Task: estimate the rev-vdW-DF2//r2SCAN+rVV10 result for the reaction O-H* + CoCp2 → O-Co(C5H5)* + CpH (CoCp2 = bis(cyclopentadienyl)cobalt) on amorphous HfO2 with 6.7 OH per nm² (1.19 nm² cell) (remark: r2SCAN+rVV10 missed its lab check on barriers; a spin crossing wasn't calculated; one patch of a glass that a learned potential made).
Answer: activation barrier relative to the adsorbed state 1.47 eV and transition-state energy relative to the separated reactants 0.58 eV